Simulation summary

PBE0-D3(BJ) run on the gas-phase reaction GeMe3I → GeMe3 + I finished: Ge-I bond length to the leaving ligand in the reactant = 2.548 Å, total WMBO to the leaving ligand = 0.90, relaxed bond force constant k_relaxed for the bond that dissociates = 149 N/m, q_Bader(leaving ligand) in the reactant = -0.46 e, De (frozen fragment geometries) = 344 kJ/mol